Simulation summary

* reactant complex of the gas-phase addition Mo((CH3)3CN)2Cl2 + CH3OH → Mo((CH3)3CNH)((CH3)3CN)(CH3O)Cl2, in the singlet electronic state: ωB97M-V//ωB97X-D3(BJ) (remark: not checked against measurements) relative enthalpy at 298 K (vs. separated reactants) -52.8 kJ/mol
* monoclinic HfO2, interstitial N complexed with Ta substituting for Hf, charge +1, spin 1/2, about C1 symmetry, nucleus: O with 1 Ta at 2.00 Å and 2 Hf at 2.09 to 2.14 Å, 2.93 Å from the atom with the most spin: r2SCAN on HSE06 geometries (remark: this charge is never the stable one; the sign means little, as η is near 1) nuclear quadrupole coupling constant of ¹⁷O -2.03 MHz
* hydroxylated β-Ga2O3(010) at a terminal OH coverage of 5.8 nm⁻² and a bridging OH coverage of 5.8 nm⁻², surface O atom (bonded to H and Ga, and to Sn of the adsorbate; donating an H bond to O; 0.4 Å below the adsorbate-free surface's top heavy atom; one of 2 alike) beside the adsorbed product of the step O-H* + O-Sn(NMe2)3* → (O)2Sn(NMe2)2* + HNMe2 (earlier: Sn(NMe2)4 binds at O-H and loses NMe2 as HNMe2), areal coverage of 0.73 per square nanometer: PBEsol ΔSCF on r2SCAN+rVV10 geometries (remark: its lab check passed, but had no case like this; the product may have lower forms) EB(O 1s) (adsorbate-free surface E_vac = 0, calibrated to one experimental line) 536.73 eV, O 1s CLS relative to the substrate component 0.96 eV
* Co(iPr-dad)2 adsorbed on Co/Si-terminated CoSi(100) precovered with 5.1 Cl per nm², 1.56 nm² cell, iPr-dad: 1,4-diisopropyl-1,4-diazabutadiene: rev-vdW-DF2 longest C-C bond length in the adsorbate 1.53 Å, longest Co-N bond length in the adsorbate 1.94 Å, longest C-N bond length in the adsorbate 1.48 Å
* fourth intermediate in the aqueous cleavage of the Si-Si bond of SiF3-SiH3 (a cluster model of silicon) by NH2O⁻, 3 further explicit waters, etchant at 1 mol/L, associative path; at this point: adduct: B3LYP-D4/C-PCM distance between the central Si and the leaving Si 2.403 Å
* elementary step CHCHCHCHCH* → CHCHCH* + C2H2* on CoSi2(110) with mixed Co/Si termination: RPBE//rev-vdW-DF2 (remark: not checked against measurements) energy of reaction with all species adsorbed separately -0.88 eV
* otherwise clean Si(001)-2×1 with a top layer of Ge, reaction SnH2* → SnH* + H* (decomposition of an adsorbed fragment; the group's H moves to a surface Ge atom that is bonded to its site) bridging neighbouring atoms of two dimers in one row (Ge and Ge), cell area 2.36 nm²: r2SCAN+rVV10 (remark: the reference surface relaxed to a lower form) transition-state shift in the cell's outward dipole with respect to the surface before the reaction step 0.02 e Å, TS partial charge on the reacting Ge atom (Hirshfeld partitioning) 0.10 e, TS partial charge on the reacting Sn atom (Hirshfeld partitioning) 0.28 e, TS partial charge on the reacting H atom (Hirshfeld partitioning) -0.10 e, change in the supercell's outward dipole moment upon forming the adsorbed products from the surface before the step -0.02 e Å
* hydroxylated α-Al2O3(0001), with 15.3 bridging OH per nm², after replacing 10.2 OH per nm² by Br, 1.37 nm² cell: r2SCAN+rVV10 (remark: a rebuilt layer, which a real surface needn't reach) shift of the vacuum level from the unmodified surface, relative to the potential deep in the slab 3.03 eV
* Si40O70 model of amorphous SiOₓ with x = 1.75, reaction Si-Si + NH3 → Si-NH2 + H-Si of one molecule with one Si-Si bond, 3 typical bonds, averaged: rev-vdW-DF2 on r2SCAN+rVV10 geometries (remark: barely checked against measurements; the glass is a bond-switching model; probably about 0.2 eV too low, to judge by coupled cluster on molecules; many such bonds gave no path; at some sites the search may have missed a lower form; at some sites it includes the molecule's move from another atom, where it may react more easily) reaction barrier measured from the molecule's most stable state beside the bond 2.88 eV
* Ge(111), with one H on each top Ge atom, etch step (*Ge)3GeH + NF2(g) → (*Ge)3Ge• + NHF2(g) (NF2• taking H), 1.25 nm² cell: r2SCAN+rVV10 (remark: not checked against measurements) reactant adsorption energy (negative if bound) -0.12 eV, ΔE (separated reactants → separated products) -0.07 eV, energy of the adsorbed products relative to the separated reactants -0.32 eV, E_des of the gaseous product 0.25 eV
* Al/Ir-terminated IrAl(110) with one Ir atom 2.3 Å below the surface replaced by Rh: rev-vdW-DF2 (remark: this method missed its lab check on pure metals) substitutional formation energy E_form (Rh supplied by solid rhodium, Ir removed to solid iridium) -0.31 eV, E_seg (vs. equivalent site 4.4 Å deep, negative when this site is preferred) -0.06 eV
* methyl-terminated OSG (SiCOH) with Me/Si = 1.0 (Si22C22O33H66 cell), reaction Si-CH3 + HBr → Si-Br + CH4 of one molecule with one Si-CH3 bond, single site chosen for a low-energy product: bond length 1.85 Å, Si under attack with 2 O and 2 C neighbors, departing C with 3 H and 1 Si neighbors and angles to the bond of 111°, 111° and 112°: transition-state theory on r2SCAN+rVV10 (remark: not checked against measurements; the glass is a bond-switching model; may be several orders of magnitude too high; no tunnelling or back reaction) lg k at 25 °C (rate constant k in s⁻¹, reactant molecule already beside the bond) -12.0, reaction rate per bond at 25 °C in equilibrium with a gas reservoir at 1 bar (log10 of the value in s⁻¹) -13.8
* amorphous gallium-zinc oxide (5:1 Ga:Zn), O atom (bonded to 3 Ga; 3.46 Å from the defect) at an O vacancy holding two H (charge +2; as one H on metal and a hydroxyl; the missing O was bonded to 2 Ga and 1 Zn; nearest metals Ga at 1.8 Å, Ga at 2.1 Å, Zn at 2.5 Å, Ga at 2.9 Å and Ga at 3.1 Å): DFT (r2SCAN) (remark: not checked against measurements; a learned potential made the glass; without the cell's charged background, about 0.2 eV higher per unit of positive charge; with the core hole its sign may differ) O 1s XPS binding energy shift (initial-state approximation) referenced to the mean of all O sites in the defect-free film 0.27 eV, ΔEB(O 1s, initial state) with respect to the same site in the defect-free cell 0.16 eV
* CH3* on Al-terminated D0₂₃ (tI16) ZrAl3(110): detailed balance with unit sticking on optB88-vdW//rev-vdW-DF2 (remark: the same calculation in rev-vdW-DF2 missed its lab check on binding energies) log10 of the desorption rate constant in s⁻¹ at 200 °C -6.7, log10 of the desorption rate constant in s⁻¹ at 300 °C -2.8, log10 of the desorption rate constant in s⁻¹ at 400 °C -0.2
* Ni2Si [Pnma], dissolved Rh, rich limits set by the pure elements or spontaneous vacancies, ignoring other compounds: RPBE on r2SCAN geometries (remark: the same calculation in r2SCAN missed its lab check) equilibrium activation energy for diffusion by the Ni vacancy mechanism, relative to its most stable site (Ni-rich limit) 2.15 eV, equilibrium activation energy for diffusion by the Ni vacancy mechanism, relative to its most stable site (Si-rich limit) 1.38 eV
* Te-doped InAlP2 (P4̅m2), 6.25% Te_P, 1.4×10²¹ cm⁻³, long-range-ordered alloy, regularly spaced neutral dopants, constrained to the pristine r2SCAN cell, no SO coupling: LAK on r2SCAN geometries (remark: not checked against measurements) height of the Fermi level above the conduction band bottom for rigid-band doping of the pure crystal to the same free-electron density 0.358 eV, Fermi-level density of states N(EF) for the same number of electrons in rigid host bands 7.4e+21 per eV per cm³
* initially bare Si(111), with adatoms and rest atoms (2×2), then modified (added H: 1.3 per nm²), recoil ejection of SiH from the surface, SiH group with 3 Si–Si bonds to the solid and its Si at 1.49 Å below the outermost atom, launched as a whole with 9.114 eV along the outward normal, 1.54 nm² surface cell, T = 0 K, single trajectory: r2SCAN molecular dynamics maximum substrate atom displacement at the moment of SiH escape 0.74 Å
* wurtzite GaN [P63mc], Zn on Ga's site next to Zn on Ga's site, charge -1, spin 1/2, about Cs symmetry, nucleus: N with 2 Ga at 1.92 to 1.93 Å and 2 Zn at 2.06 to 2.07 Å, with the most spin: hybrid DFT (HSE06) p-orbital spin population in the atom's PAW sphere 0.387 electrons
* SiO2(101) (α-cristobalite, 4.9 single silanols/nm²), band of the bend of CH bonded to two C and Ru (mixed with the Si-O stretch of OH bonded to Ru and Si; the 5th highest in wavenumber of 5 such; 6 modes per cell) at the reacting site before the step O-Ru(C5H5)* + H2O + H2O → O-Ru(OH)* + CpH + H2O (earlier: RuCp2 binds at O-H and loses Cp as CpH), 1.6 nm² surface cell: rev-vdW-DF2 (remark: such values missed their lab check in r2SCAN+rVV10) mean harmonic wavenumber weighted by IR intensity 815 1/cm
* cyclo[CCCHCH(O)CH] adsorbed on Rh(100): optB88-vdW//rev-vdW-DF2 (remark: the same calculation in rev-vdW-DF2 missed its lab check) E_form (ref. H2O(g), CH4(g), H2(g)) 5.86 eV
* bromellite (BeO), migration of the N_O–Va_O pair, path: the lowest for long-range travel within one plane, charge -1: DFT (r2SCAN) (remark: not checked against measurements) migration barrier Em 4.93 eV
* perovskite BaTiO3 with 2 K for Ba and 2 Nb for Ti in 8 formula units, one quasi-random cell, stress-free, space group Cm, pseudocubic axes a ≤ b ≤ c: DFT-PBEsol (remark: the same calculation in PBEsol on the r2SCAN+rVV10 structure missed its lab check) optical dielectric constant ε_opt (E ∥ a) 6.00, ε∞ along b 6.00, ε∞ along c 5.63
* isolated Mo(ads) on biaxially strained Pt(111) (ε = −1.5%, compressive): r2SCAN+rVV10 (remark: not checked against measurements; the program warned about an electronic state) surface migration energy by the hopping mechanism, easiest direction 0.202 eV
* θ_O = 0.5 ML on Mo(110), threefold hollow sites, (2×1), band of the antisymmetric Mo-O stretch of O bonded to three Mo and Si (the lower in wavenumber of 2 such; one mode per cell) at the reacting site after the step SiMe3(NMe2) → SiMe3* + NMe2*, 1.1 nm² surface cell: DFT-PBEsol (remark: such values missed their lab check in r2SCAN+rVV10; the product may have lower forms) wave number (harmonic) 356 1/cm
* gas-phase adduct of GaF3 with H2O2 preceding protonolysis to Ga(OOH)F2 and HF, in the singlet electronic state: ωB97X-D3(BJ) r_Ga–F (bond cleaved in the reaction) 1.78 Å, Mayer bond order of the Ga–F bond broken in the reaction 0.89, r_H–O (bond cleaved in the reaction) 0.99 Å, Mayer bond order of the H–O bond broken in the reaction 0.92, Ga–O distance (bond formed in the reaction) 2.06 Å, Mayer bond order of the Ga–O bond formed in the reaction 0.47
* the gas-phase oxidative addition CoH(PF3)3 + CH4 → CoH2(CH3)(PF3)3: PW6B95-D3(BJ)//ωB97X-D3(BJ) (remark: the same calculation in ωB97M-V missed its lab check on activation energies) singlet TS enthalpy relative to isolated reactants (T = 298 K) 52.3 kJ/mol
* amorphous In-Ga-Zn oxide (In:Ga:Zn = 5:1:3), Ga atom (bonded to 4 O; 3.25 Å from the defect) at an O vacancy holding one H (charge -1; as H on metal; the missing O was bonded to 2 In, 1 Ga and 1 Zn; nearest metals Ga at 1.8 Å, In at 2.1 Å, In at 2.2 Å, Zn at 2.2 Å and In at 3.5 Å): DFT (r2SCAN) (remark: not checked against measurements; a learned potential made the glass; it may ionize in a larger cell; metals trap two of the electrons, and in HSE06 such forms are almost never as stable as charge +1; without the cell's charged background, about 0.2 eV higher per unit of positive charge; with the core hole its sign may differ) Ga 1s XPS binding energy shift (initial-state approximation) referenced to the mean of all Ga sites in the defect-free film 0.34 eV, ΔEB(Ga 1s, initial state) with respect to the same site in the defect-free cell 0.03 eV
* gaseous SeCl(NHtBu), name: (tert-butylamido)chloroselenium: G0W0@ωB97X-D3(BJ)//ωB97X-D3(BJ) binding energy of occupied level 13, counted from the highest, with levels of like energy grouped 16.6 eV, binding energy of occupied level 14, counted from the highest, with levels of like energy grouped 18.8 eV
* ZrSi2 [Cmcm], freestanding 1.91-nm-thick (110)-oriented thin film, 32 atomic planes thick, silicon outermost on each side, initially 0.37 Å from the silicon plane beneath: RPBE on rescaled r2SCAN geometries (remark: not checked against measurements) energy ΔE above the bulk crystal at T = 0 K with diamond-phase Si as the reservoir for atoms in excess of stoichiometry 0.159 eV atom⁻¹, surface energy per nominal area at 0 K (excess atoms referenced to diamond-cubic Si) 1.43 J/m²
* gas-phase adduct of NbF5 with PH3 preceding protonolysis to Nb(PH2)F4 and HF, in the singlet electronic state: ωB97X-D3(BJ) ΔS with respect to the free reactants at 298 K and 1 bar -139.2 J/(mol K), q_Hirshfeld (first reactant fragment) -0.27 e
* β-Si3N4(0001) with 6.0 NH2/nm² and 6.0 NH/nm², band of the symmetric N-H stretch of weakly hydrogen-bonded NH2 bonded to Si (one mode per cell) at the reacting site after the step N-H* + Ru(EtCp)(dmpd) → N-Ru(EtCp)* + Hdmpd (dmpd = 2,4-dimethylpentadienyl), 1.5 nm² surface cell: rev-vdW-DF2 (remark: the product may have lower forms) mean bond distance of the stretching bonds 1.024 Å
* an O vacancy holding one H in amorphous In-Hf-Zn oxide (In:Hf:Zn = 3:1:2), mean over sites, Fermi level at the conduction band minimum, against ½O2 and ½H2: DD-PBE0 (remark: a learned potential made the glass; not checked against measurements; some of its traps are shallow in r2SCAN, and may ionise in a larger cell; at some sites another trap is over 1 eV lower) formation energy in charge state -1 4.05 eV